We ran r²SCAN+rVV10//rev-vdW-DF2 on the reaction 19 CoSi2(s) + Co(acac)3(g) → 20 CoSi(s) + 3 SiO2(s) + 15 SiC(s) + 21/2 H2(g) (acac: acetylacetonate) (remark: this method missed its lab check, putting depositions too far uphill) and found that its reaction energy (electronic) is -18.77 eV, its ΔG_rxn (200 °C, each gas at 1 bar) is -24.70 eV, its ΔG_rxn (300 °C, each gas at 1 bar) is -25.47 eV and its ΔG_rxn (400 °C, each gas at 1 bar) is -26.23 eV. When Si–Ge bond cleavage in Si(GeH3)2F-GeH3 (a cluster model of SiGe) by HF2⁻ in aqueous solution (3 extra explicit H2O, [etchant] = 1 M, associative pathway) is calculated with ωB97M-V/C-PCM//B3LYP-D4 (remark: this method missed its lab check; the change with temperature is unreliable; rough, as its top isn't a saddle; ωB97M-V's barriers for Ge and SiGe are far above those from measured etch rates), the log₁₀(k_TST/s⁻¹) per bond (80 °C, [etchant] = 1 M) is 3.1. We ran r²SCAN+rVV10 on O adatom on free-standing monolayer GaSe (remark: the same atoms are lower as another defect; not checked against measurements) and found that its defect formation energy in the neutral charge state, with the chemical potential set by O2 gas is -0.15 eV. When Al–O bond cleavage in AlF2(H2O)-OAl(OH)2(H2O) (a cluster model of Al2O3) by OH⁻ in aqueous solution (3 additional explicit water molecules, 1 M etchant, hydrolysis) is calculated with LC-ωPBE-D3(BJ)/SMD//B3LYP-D4 (remark: this method missed its lab check; includes the metal's uptake of water; the metal may hold too few waters; forms with a further bridge, which can be much lower, were left out), the ΔGRC relative to isolated reactants (T = 25 °C) is -53.8 kJ mol⁻¹, the ΔGTS relative to the free reactants for Al–O bond scission at 25 °C is -35.2 kJ mol⁻¹ and the Gibbs free energy of the product complex relative to the separated reactants at 25 °C is -51.2 kJ mol⁻¹. When wurtzite AlN with 25% Mg and 12.5% Ta on the cation sublattice ((0001)-oriented film at -3% biaxial strain, single Al30Mg12Ta6N48 special quasirandom structure) is calculated with DFT (PBEsol) (remark: the same calculation in r2SCAN+rVV10 missed its lab check), the thickness-mode electromechanical coupling coefficient kt² is 5.7 %. When the reaction O-H* + HfI4 → O-HfI3* + HI at a full inhibitor layer of bis(dimethylamino)dimethylsilane (bound by SiMe2(NMe2)2 + H* → SiC4H12N* + C2H7N; 1.7 per nm²) on OH-terminated amorphous HfO2 (6.7 OH nm⁻²) (1.19 nm² surface unit cell) is calculated with r²SCAN+rVV10 (remark: not checked against measurements; one patch of a glass that a learned potential made; other bonds change too), the reaction energy from the separated reactants to the adsorbed products is -2.75 eV. We ran RPBE//rev-vdW-DF2 on dissociation of adsorbed CHCHCC into CHCCC* and H* on Al-terminated Al3Ta(110) (remark: the surface itself rearranges) and found that its forward barrier Ea,fwd, referenced to the adsorbed reactant is 2.21 eV. When formation of cyclo[CCCH(O)CHCH]* and H* from cyclo[CCHCH(O)CHCH]* on the Mo(321) facet is calculated with RPBE//rev-vdW-DF2, the forward barrier Ea,fwd, referenced to the adsorbed reactant is 0.21 eV. We ran transition-state theory on r²SCAN+rVV10 on the ligand transfer F* + Hacac → acac* + HF, which hands acac to a top Sc atom (originally bonded to 5 F) on fivefold site of ScF3(100) (surface unit cell of 1.62 nm²) (remark: this method missed its lab check on barriers; a higher saddle may lie on the way; a lower path may exist; the products lie above the transition state) and found that its log10 of the surface reaction rate constant in s⁻¹ at 150 °C, from the adsorbed state is 2.3, its log10 of the surface reaction rate constant in s⁻¹ at 250 °C, from the adsorbed state is 4.2 and its log10 of the surface reaction rate constant in s⁻¹ at 350 °C, from the adsorbed state is 5.4. When the band of the skeletal bend at CH bonded to two C and Hf (the higher in wavenumber of 2 such; 2 modes per cell) at the reacting site after the step O-H* + Hf(MeCp)2Me(OMe) → O-Hf(MeCp)2(OMe)* + CH4 on α-cristobalite SiO2(101) with 4.9 single silanols per nm² (1.6 nm² cell) is calculated with DFT (PBEsol) (remark: not checked against measurements; the product may have lower forms; rough, from few k-points), the IR intensity per cell summed over both in-plane directions is 4.6 km/mol. When the gas-phase dissociation CoCp(CNMe) → Co(CNMe) + Cp (CNMe: methyl isocyanide) is calculated with r²SCAN-D4//ωB97X-D3(BJ) (remark: not checked against measurements), the D_0 is 3.86 eV. When the gas-phase dissociative ionization e⁻ + SiMe(OH)3 → SiMe(OH)2⁺ + OH + 2 e⁻ is calculated with PBE0-D3(BJ)//ωB97X-D3(BJ) (remark: not checked against measurements), the thermodynamic threshold (T = 0 K) is 11.96 eV. When the Au-Bi compound Au2Bi (No. 227) (r2SCAN-relaxed structure) is calculated with r²SCAN with spin–orbit coupling + Boltzmann transport with a constant mean free path (remark: the same calculation in r2SCAN missed its lab check), the 295 K ordinary Hall coeff. (low field, − for electrons, + for holes) is 3.11 ×10⁻¹⁰ m³/C. When an O atom (bonded to 1 In, 1 Ga and 1 Zn; 3.59 Å from the defect) at interstitial H (charge -1; as a hydroxyl; nearest metals Ga at 2.3 Å, Ga at 2.3 Å, Zn at 2.4 Å, Zn at 2.5 Å and In at 3.2 Å) in a-InGaZnO4 model prepared by cooling at 270 K/ps is calculated with LAK on r²SCAN geometries (remark: such values missed their lab check; a learned potential made the glass; metals trap two of the electrons, and in HSE06 such forms are almost never as stable as charge +1; includes a lasting rearrangement of the glass), the oxygen-17 quadrupolar coupling C_Q is 3.73 MHz. We ran PBEsol ΔSCF on r²SCAN+rVV10 geometries on a C atom (bonded to N and 3 C) of intact adsorbed tBuNH2 on clean Ru(0001) surface (adsorbate coverage of 0.99 per nm²) (remark: not checked against measurements) and found that its core-level C 1s binding-energy shift (relative to C bonded to N and 3 C in gaseous tBuNH2, after adding the adsorbate-free surface's work function) is -0.06 eV. When CaTiO3 in its perovskite form ((110) film, biaxial ε∥ = -2%, SG Pnma, pc axes a ≤ b, monodomain, 0 K, const. strain) is calculated with r²SCAN+rVV10 with PBEsol's Born charges and ε∞ (remark: this method missed its lab check; a very soft mode makes the permittivity uncertain normal to the film; functionals disagree over twofold along one direction; r2SCAN+rVV10 overestimates undoped CaTiO3's permittivity), the lowest principal static dielectric constant is 77.8, the middle eigenvalue of the static dielectric tensor is 385 and the largest eigenvalue of the static dielectric tensor is 680. When the yttrium–platinum neutral-atom pair in isolation (most stable electronic state found, E = 0 for the dissociated atoms) is calculated with scalar-relativistic r²SCAN (remark: not checked against measurements), the interaction energy at a separation of 0.35 Å is 10269.4 eV, the interaction energy at a separation of 0.4 Å is 7069.3 eV, the interaction energy at a separation of 0.45 Å is 4959.4 eV, the interaction energy at a separation of 0.5 Å is 3512.1 eV, the interaction energy at a separation of 0.6 Å is 1882.9 eV and the interaction energy at a separation of 0.7 Å is 1089.4 eV. We ran HSE06 hybrid DFT on the nitrogen-vacancy pair (N_As–V_Ga) in gallium monoarsenide (charge -2, spin 1/2, about C1 symmetry, nucleus: As with 3 Ga at 2.44 to 2.47 Å, with the most spin) (remark: the isotropic part lacks core polarization; in a test radical the isotropic part was over 25% off the all-electron value) and found that its A_iso(⁷⁵As) is 440 MHz and its ⁷⁵As anisotropic HFCC (A∥ − A_iso)/2 is 108 MHz. We ran transition-state theory on r²SCAN-D4//PBE0-D3(BJ) on the gas-phase reaction TeH(OMe) → Te + MeOH (remark: not checked against measurements; the products need a change of spin) and found that its common logarithm of the unimolecular rate coefficient in the high-pressure limit (s⁻¹), 200 °C is -3.7, its common logarithm of the unimolecular rate coefficient in the high-pressure limit (s⁻¹), 300 °C is -0.8 and its common logarithm of the unimolecular rate coefficient in the high-pressure limit (s⁻¹), 400 °C is 1.2. When the gas-phase protolysis Pt(MeCp)(CH3)3 + HI → Pt(MeCp)(CH3)2I + CH4 is calculated with PW6B95-D3(BJ)//ωB97X-D3(BJ) (remark: the same calculation in ωB97M-V missed its lab check on activation energies), the H(TS) − ΣH(isolated starting reactants) at 298 K for step 2 of 2 on the singlet path is 60.0 kJ mol⁻¹. We ran CCSD(T)//ωB97X-D3(BJ) on dissociative electron attachment to gas-phase NbH4 yielding NbH3⁻ + H (remark: not checked against measurements) and found that its thermodynamic threshold (T = 0 K) is 1.40 eV. When the vacancy-hydrogen pair (V_O–H_i) in zircon-type hafnium(IV) silicate (charge -2, spin 1/2, about C1 symmetry, nucleus: Si with 3 O at 1.70 to 1.72 Å, 2.7 Å from the atom with the most spin) is calculated with DD-PBE0 on HSE06 geometries, the spin density integrated over the atom's Voronoi cell is 0.087 electrons. We ran r²SCAN+rVV10 on a single Au adatom on freestanding graphene with a four-atom hole (one C and its three neighbours) passivated by one H per rim atom (6 rim atoms) (transition-state structure for through-plane migration across the sheet) (remark: the highest hop lies on one face, not in the crossing) and found that its atom-to-midplane distance of the sheet is 1.56 Å, its net atomic charge of Au from Bader analysis is -0.01 e, its local magnetic moment on the Au atom from Hirshfeld partitioning is 0.24 μB, its M_tot is 1 μB, its nearest-neighbor Au–C distance is 2.20 Å and its ΔE_def(sheet) is 1.22 eV. We ran r²SCAN-D4//ωB97X-D3(BJ) on the reactant complex of the gas-phase ligand exchange Al(CH3CH(CH3)O)(CH3)2 + AlH3 → AlH(CH3)2 + AlH2(CH3CH(CH3)O) (2S+1 = 1) (remark: not checked against measurements) and found that its 298 K enthalpy referenced to the isolated reactants is -117.8 kJ mol⁻¹.